We ran HSE on the point defect Si_C in β-silicon carbide (3C polytype, charge +1, spin 1/2, about Cs symmetry, nucleus: Si with 4 Si at 2.16 to 2.24 Å, part of the defect and with the most spin) (remark: the isotropic part lacks core polarization) and found that its ²⁹Si isotropic hf coupling (Axx + Ayy + Azz)/3 is 0.22 MHz and its axial component b of the ²⁹Si hyperfine tensor (A∥ = a + 2b) is -43.0 MHz. When a nearest-neighbor Se_Si–Sb_Si pair in silicon (Si) (charge 0, spin 1/2, about C3v symmetry, nucleus: Si with 4 Si at 2.35 to 2.36 Å, 3.86 Å from the atom with the most spin, mean of 3 alike) is calculated with PBEsol on HSE06 geometries (remark: probably depends on the cell's size; the isotropic part lacks core polarization), the ²⁹Si isotropic hf coupling (Axx + Ayy + Azz)/3 is -11.1 MHz and the axial component b of the ²⁹Si hyperfine tensor (A∥ = a + 2b) is -0.60 MHz. When Si on La's site next to Sr on La's site in hexagonal La2O3 (P-3m1) (charge +1, spin 1/2, about C1 symmetry, nucleus: Si with 4 O at 1.65 to 1.67 Å, part of the defect, 3.4 Å from the atom with the most spin) is calculated with r²SCAN on HSE06 geometries (remark: a lower, rearranged state exists; the isotropic part lacks core polarization), the ²⁹Si isotropic hf coupling (Axx + Ayy + Azz)/3 is 3.86 MHz and the axial component b of the ²⁹Si hyperfine tensor (A∥ = a + 2b) is -0.42 MHz. When B on Si's site next to Ti on Si's site in β-Si3N4 (P63/m) (charge 0, spin 1/2, about Cs symmetry, nucleus: Si with 4 N at 1.73 to 1.76 Å, 3.21 Å from the atom with the most spin, mean of 2 alike) is calculated with PBEsol on HSE06 geometries (remark: the isotropic part lacks core polarization), the ²⁹Si isotropic hf coupling (Axx + Ayy + Azz)/3 is 5.09 MHz and the axial component b of the ²⁹Si hyperfine tensor (A∥ = a + 2b) is -0.42 MHz.